Simulation summary

Q: What does PET-OMat-S (machine-learned potential) give for Zn at the Al position (Zn_{Al}) (4-fold site) in tetragonal Al4Sr [I4/mmm, No. 139] (1 in every 20 substituted)?
A: The substitution energy is -0.07 eV.

Task: estimate the DFT-r2SCAN result for Hg at the Tl position (Hg_{Tl}) in cubic TlMg2Ba [Fm-3m, No. 225] (1 in every 8 substituted).
Answer: lattice constant a 7.693 Å, mean distance from the doped site to its 8 nearest neighbours 3.229 Å and change in volume per atom -0.808 %

Q: What does DFT-r2SCAN give for the (001) rutile VO2 surface [P4_2/mnm, No. 136] (5.6 Å thick layer)?
A: The density of states within about 0.2 eV of the Fermi level is 0.365 states/eV per atom, the spin polarisation near the Fermi level is 100 % and the largest spin moment on one atom is 1.084 μB.

Q: What does DFT-PBEsol give for Ti at the Al position (Ti_{Al}) in trigonal Al2GaInO6 [P-3m1, No. 164] (1 in every 8 substituted) (remark: doubtful: the moment doesn't fit the electron count, so bands are partly filled on this k-mesh)?
A: The net spin moment of the cell is 0.682 μB and the largest spin moment on one atom is 0.489 μB.

Task: estimate the PBE+D3(BJ) result for Bi at the Te position (Bi_{Te}) in trigonal In4TeSeS2 [P3m1, No. 156] (1 in every 4 substituted).
Answer: substitution energy 1.09 eV

Task: estimate the DFT (LDA) result for a neutral P vacancy (V_{P}) (site 2 of 4) in triclinic Al2GaP2As [P1, No. 1] (24-atom supercell, referenced to the pure elements) (remark: doubtful: it includes the strain energy of another functional's geometry).
Answer: defect formation energy 3.96 eV

Task: estimate the DFT (LDA) result for the (110) tetragonal ordered SrSe0.5S0.5 surface [P4/mmm, No. 123] (12.4 Å thick layer).
Answer: ionization energy 4.37 eV

Task: estimate the DFT-PBEsol result for MgZnO2 [Cmmm].
Answer: lattice constant a 7.741 Å, lattice constant b 7.802 Å and lattice constant c 3.274 Å

Task: estimate the HSE06@PBE result for the (110) orthorhombic SnCs2Br2I4 surface [Imm2, No. 44] (13.7 Å thick layer).
Answer: ionization energy 6.45 eV

Q: What does PBE0@PBE give for the (001) cotunnite-type ZrO2 surface [Pnma, No. 62] (9.7 Å thick layer)?
A: The ionization energy is 9.06 eV.

Q: What does DFT-PBEsol give for a neutral N vacancy (V_{N}) in trigonal Ta6CN2 [P-31m, No. 162] (27-atom host supercell)?
A: The density of states within about 0.4 eV of the Fermi level is 0.448 states/eV per atom.

Q: What does DFT-PBEsol give for a neutral Ga self-interstitial (Ga_{i}) in hexagonal GaN ((0001) biaxial strain ε = +1%, 36-atom cell, N-rich limit)?
A: The defect formation energy is 9.33 eV.

Q: What does rVV10 give for a 2D form of rhombohedral graphite (C) (2L)?
A: The cleavage energy is 0.48 J/m2.

Q: What does DFT-PBEsol give for Si at the Ga position (Si_{Ga}) (site 2 of 2) in trigonal Al3Ga2In3N8 [P3m1, No. 156] (1 in every 6 substituted)?
A: The substitution energy is -0.51 eV.

Q: What does DFT-PBEsol give for Sn2GeSeTe2 [P3m1]?
A: The calculated widest gap near the Fermi level is 0.254 eV and the calculated gap between filled and empty levels is 0.254 eV.

Q: What does PW91 give for the (100) tetragonal WHfTe8 surface [P422, No. 89] (19.4 Å thick layer)?
A: The work function is 4.86 eV.

Q: What does DFT-PBEsol give for a 2D form of YCI?
A: The work function is 4.44 eV.

Q: What does DFT-PBE give for the (11-20) trigonal Al2InAsSb2 surface [P3m1, No. 156] (8.7 Å thick layer)?
A: The mean distance to the nearest neighbour is 2.624 Å, the distance between the film's outermost nuclei is 7.784 Å and the shortest distance between two atoms is 2.481 Å.

Task: estimate the DFT-PBEsol result for the (11-20) hexagonal InAg surface [P-6m2, No. 187] (6.4 Å thick layer).
Answer: mean distance to the nearest neighbour 2.776 Å, distance between the film's outermost nuclei 4.629 Å and shortest distance between two atoms 2.752 Å

Q: What does DFT-PBE give for B at the Si position (B_{Si}) (next to 4 Si) in trigonal ordered Sn0.25Si0.75 [P-3m1, No. 164] (1 in every 24 substituted) (remark: doubtful: it includes the strain energy of another functional's geometry)?
A: The substitution energy is 0.92 eV.

Task: estimate the DFT-HSE06 result for the (11-20) trigonal LiAg2Cl2Br surface [P3m1, No. 156] (5.8 Å thick layer).
Answer: ionization energy 7.20 eV

Task: estimate the DFT (LDA) result for trigonal TiZr2N3 [P-3m1, No. 164].
Answer: density of states within about 0.2 eV of the Fermi level 0.340 states/eV per atom

Q: What does DFT-PBE give for L12 FeCu3 [Pm-3m] (remark: not the ground state; doubtful: it includes the strain energy of another functional's geometry)?
A: The energy of mixing from Cu and Fe in the Fm-3m structure is 179.3 meV/atom.

Task: estimate the DFT-PBEsol result for trigonal Si2CGe [P3m1, No. 156].
Answer: volume 15.0 Å³/atom